DFT results

According to r2SCAN, the (20-1) surface of Y4Zr3O12 (space group P-1) has a surface energy γ of 1.19 J/m². At the r2SCAN level, the (0001) face of SrAg<sub>5</sub> (space group P6/mmm, hexagonal) shows a surface energy γ of 0.84 J/m². At the r2SCAN+U level, the (10-1) face of Li<sub>4</sub>Mn<sub>3</sub>OF<sub>11</sub> (space group P1, triclinic) (remark: may be polar) shows a surface energy γ of 0.51 J/m². According to r2SCAN, the (010) face of NbWMo (space group Fmm2, orthorhombic) has a surface energy γ of 2.95 J/m². At the r2SCAN level, the (101) face of Al<sub>4</sub>SnO<sub>7</sub> (space group Pmn2<sub>1</sub>, orthorhombic) (remark: perhaps lowered by a distortion) shows a surface energy γ of 1.20 J/m². According to r2SCAN, the (210) face of Co<sub>2</sub>TiGa (space group Fm-3m, cubic) has a surface energy γ of 2.66 J/m². At the r2SCAN+rVV10 level, the (0001) face of Ba<sub>2</sub>CuZn (space group P6<sub>3</sub>/mmc, hexagonal) shows a surface energy γ of 0.28 J/m². According to r2SCAN, the (113) face of La<sub>2</sub>Au<sub>5</sub>Ge<sub>3</sub> (space group P4mm, tetragonal) has a surface energy γ of 0.93 J/m².